First-principles data

YInTeS (R3m) by r²SCAN+rVV10 -> average volume per atom 30 Å³/atom
Y₅Ir₂Sn (I4/mcm) by DFT (r2SCAN) -> average volume per atom 26 Å³/atom